Calculated properties

TlBi2O4Br [P4/mmm, No. 123]
functional: r²SCANh
V/N: 17.3 Å^3/atom

BiGaO3 [R3c]
functional: r²SCAN+rVV10
V/N: 11.9 Å^3/atom